Calculated properties

Formula & Space group & System & Method & Work function [eV] \\
\hline
Ag4Al3 & - & (100) film, about 11 Å thick ({211} on the underlying cubic axes), with Cu for the outermost Ag & DFT-HSE06 & 4.42 \\
Mg3Ir2RhGa3 & P-62m & (10-10) surface, 6.3 Å film & DFT-r2SCAN & 4.27 \\
Y3PBi2 & P-3m1 & (10-10) surface, 14.6 Å film & DFT-HSE06 & 3.31 \\
PtNi₂ & - & (010) film, thickness of about 11 Å, with substitution of the outermost Ni by Pd & DFT (LDA) & 5.68 \\
Ir₃Si & - & (101) film, thickness of about 11 Å, with substitution of the outermost Ir by Ru & DFT-HSE06 & 4.95 \\
(11-20) BaZrP₂ surface & R-3m, no. 166 & thickness t = 5.9 Å & DFT-PBEsol & 3.44 \\
(100) NiIn₂ surface & Fddd, no. 70 & thickness t = 7.9 Å & HSE12 & 4.02 \\
TaW5 & C2/m & (110) surface, 12.0 Å film & DFT-HSE06 & 4.06 \\
(010) ordered In₀.₈Ga₀.₂Te surface & Immm, no. 71 & thickness t = 9.2 Å & DFT-PBEsol & 4.53 \\
(100) Ti₄CoCu₃ surface & I4mm, no. 107 & thickness t = 8.6 Å & DFT-PBEsol & 4.30 \\
Ti5In & - & (010) film, about 12 Å thick, with Nb for the outermost Ti & DFT-r2SCAN & 4.64 \\
(10-10) YPtSn surface & P-62m, no. 189 & thickness t = 12.9 Å & DFT-PBEsol & 3.41 \\
CoRuP2 & P21/m & (001) surface, 5.8 Å film & r2SCAN+rVV10 & 5.37 \\
(100) Zr₄NiGe surface & I422, no. 97 & thickness t = 6.5 Å & HSEsol & 2.94 \\
(001) HfPdAu₂ surface & Pmmn, no. 59 & thickness t = 20.0 Å & MS0 & 4.66 \\
(11-20) ordered Ba₀.₅Sr₀.₅F surface & R-3m, no. 166 & thickness t = 11.0 Å & DFT (LDA) & 2.36 \\